Computed values

MgZnSe$_{2}$ in P3m1 by DFT-LDA -> Debye temperature derived from elastic moduli 252.5 K
HfTiC$_{2}$ in P4/mmm by GGA-PBEsol -> Debye temperature derived from elastic moduli 657.1 K